crystal; space group; method; WF [eV]
PtInGa(110); F4̄3m; DFT (r2SCAN); 4.43